Computed values

Calculations on the (Si_{Al}–V_{Al}) defect complex in AlN (aluminum nitride) (charge -1, spin 1/2, about C1 symmetry, nucleus: N with 4 Al at 1.89 to 1.90 Å, 2.9 Å from the atom with the most spin) with DD-PBE0 on HSE06 geometries yield an isotropic part of the nitrogen-14 hyperfine tensor of 4.19 MHz, a ¹⁴N anisotropic hyperfine constant b (A∥ = a + 2b) of 1.93 MHz, a C_Q(¹⁴N) of 0.07 MHz and a N↑ − N↓ in the atom's Voronoi cell of 0.033 electrons.